First-principles data

Calculations on Er5Tl3 in P63/mcm with r²SCAN yield a closest Er–Tl contact distance of 3.10 Å.

With r²SCAN, we obtain for Y3Mg2Ni2 in Cmmm, orthorhombic a C44 of 36.9 GPa, a C55 of 43.6 GPa and a C66 of 44.7 GPa.

With r²SCAN, we obtain for BaLaN4 in C2, monoclinic a barium electric field gradient (V_zz) of 5.60 ×10²¹ V/m², a η of the EFG at Ba of 0.07, a size of the Ba NMR quadrupolar coupling C_Q of 32.0 MHz, a highest zero-field quadrupole resonance frequency of the Ba nuclei of 16.0 MHz, a lanthanum electric field gradient (V_zz) of 9.44 ×10²¹ V/m² and a η of the EFG at La of 0.28.

Calculations on double perovskite Ba2DySbO6 with r²SCAN shifted to the HSE06 gap yield a direct absorption onset at α = 10 μm⁻¹ of 6.74 eV, a linear absorption coefficient (direct transitions, 589 nm) of 0.00 per μm and a theoretical maximum power conversion efficiency of a 0.5 μm thick solar cell from direct absorption of 0.0 %.

Calculations on YRh2Ga in Fm-3m with r²SCAN yield an ε_1 at 633 nm of -3.8 and an imaginary dielectric function ε_2(633 nm) of 12.

Calculations on AcBiAs2 in Pm, monoclinic with HSE06 yield a theoretical direct gap E_g^dir of 0.62 eV and a theoretical electronic band gap E_g with SOC included of 0.00 eV.

With r²SCAN+rVV10, we obtain for C5H10N2O2 in P21/c, monoclinic a N 2p orbital occupancy per atom of 4.1 and an occupied N 2p band center relative to the valence band maximum of -4.99 eV.

Calculations on La3CoIn3Si2 in P-62m, hexagonal with r²SCAN yield an enthalpy of formation of -0.59 eV atom⁻¹.

Calculations on Sc6Rh5Zn in Immm, orthorhombic with r²SCAN yield an enthalpy of formation of -0.94 eV atom⁻¹.

Calculations on CsCd(NO2)3 in R3 with r²SCAN yield a closest N–O contact distance of 1.24 Å, a closest Cd–O contact distance of 2.44 Å and a closest Cs–O contact distance of 3.14 Å.

Calculations on TlTe2O6 in Fd-3m, cubic with r²SCAN yield an opaque-surface solar absorptance α_sol of 69 %, a visible light transmittance of a 10 nm film of 95 % and a mean imaginary part of the interband dielectric function from 800 to 2500 nm of 11.

Calculations on Fe12SiB5 in Immm, orthorhombic with r²SCAN yield a D(E_F) of 0.60 per eV per atom.